Formula	Case	Theory	Remark	Relaxation volume of the defect with charge 0 [Å3]	(dE_f/dε_∥)_min over orientations, (001) biaxial strain, tension positive, q = 0 [meV/%]	Maximum dE_f/dε over defect orientations for biaxial tensile strain in the (001) plane, charge state 0 [meV/%]	Strain derivative of the defect formation energy for uniaxial stress along [110] (tensile strain positive), charge state 0, minimum over defect orientations [meV/%]	Highest slope of formation energy vs. tensile strain among defect orientations, uniaxial stress along [110], charge 0 [meV/%]
beta-SiC	native C interstitial, in its lowest form at each charge	HSE06	the spin is unsure; not checked against measurements	13.0	-329	-94	-174	-50